Task: estimate the r2SCAN meta-GGA result for rock-salt ytterbium(II) sulfide(001) (Fm$\bar{3}$m) (11.3 Å thick film).
Answer: work function φ 2.47 eV

Task: estimate the DFT (PBE) result for orthorhombic SnSiO$_{4}$ (C222$_{1}$).
Answer: minimum optical phonon frequency ω$_{min}$ at the Γ point (imaginary modes negative) 58.19 cm^-1 and average high-frequency dielectric constant 2.718

Q: What does r2SCAN+rVV10 give for tetragonal Cd$_{2}$SSe(110) (P4/mmm) (13.8 Å thick film)?
A: The ionization potential is 5.26 eV.

Q: What does vdW-DF give for a neutral Sn vacancy in α-SnO (P4/nmm) (under -0.75% of biaxial strain in the (001) plane, 32-atom cell, O-rich) (remark: doubtful: it includes the strain energy of another functional's geometry)?
A: The formation energy E$_{f}$ is -0.42 eV.

Task: estimate the DFT-LDA result for a neutral Ga interstitial in GaAlP2 (R3m) (28-atom cell, from the pure elements) (remark: doubtful: it includes the strain energy of another functional's geometry).
Answer: formation energy E$_{f}$ 2.94 eV

Task: estimate the DFT (PBEsol) result for a neutral Cu-on-Al antisite (next to 3 Al, 3 Cu, 1 Ir and 4 Mo) in Mo3IrCuAl3 (P3m1) (32-atom cell).
Answer: electronic density of states near the Fermi level (within about 0.4 eV) 0.586 states/eV per atom

Q: What does PBE+D4 give for K2NaSbS4 (I-42m)?
A: The average volume per atom is 26.6 Å3/atom.

Task: estimate the DFT (PBEsol) result for a substitutional tin impurity at the antimony site (site 3 of 3) in trigonal In$_{4}$Al$_{2}$As$_{3}$Sb$_{3}$ (P3m1) (sublattice concentration 1/9).
Answer: ΔE$_{sub}$ 0.92 eV

Q: What does DFT (PBEsol) give for a substitutional selenium impurity at the phosphorus site (site 2 of 3) in trigonal In$_{4}$Ga$_{2}$P$_{3}$As$_{3}$ (P3m1) (sublattice concentration 1/9)?
A: The a is 4.156 Å, the length of lattice vector c is 20.29 Å, the avg. dopant–NN distance (4 neighbors) is 2.665 Å and the volume change per atom is 1.341 %.

Q: What does DFT-LDA give for a 2D slab of trigonal Ge$_{2}$Sb$_{2}$Se$_{5}$ (P$\bar{3}$m1) (1-layer) (remark: doubtful: it includes the strain energy of another functional's geometry)?
A: The formation energy is -0.21 eV/atom.

Q: What does r2SCAN meta-GGA give for B20 manganese silicide(001) (4.5 Å thick film)?
A: The electronic density of states near the Fermi level (within about 0.2 eV) is 0.437 states/eV per atom, the spin polarization near the Fermi level is -16.30 % and the maximum site-projected spin moment is 3.206 μB.

Q: What does r2SCAN meta-GGA give for rutile SnO2 (P42/mnm)?
A: The a is 4.766 Å and the length of lattice vector c is 3.208 Å.
In the lab, it shows a = 4.738, c = 3.188 Å (rutile, 299 K, X-ray diffraction).

Task: estimate the PET-OMat-S (machine-learned potential) result for monoclinic Ta$_{4}$Nb$_{4}$C$_{5}$P$_{3}$ (Cm).
Answer: average volume per atom 13.5 Å3/atom

Task: estimate the r2SCAN meta-GGA result for tetragonal Hf$_{3}$Ge$_{2}$(100) (P4/mbm) (10.6 Å thick film).
Answer: work function φ 3.89 eV

Q: What does DFT (PBE) give for monoclinic NiFe(001) (P2/m) (14.4 Å thick film)?
A: The electronic density of states near the Fermi level (within about 0.2 eV) is 0.899 states/eV per atom, the spin polarization near the Fermi level is -63.53 % and the maximum site-projected spin moment is 2.804 μB.

Q: What does PET-OMAD-S (machine-learned potential) give for monoclinic In$_{2}$GaAlAsP$_{3}$ (Cm)?
A: The average volume per atom is 23.3 Å3/atom.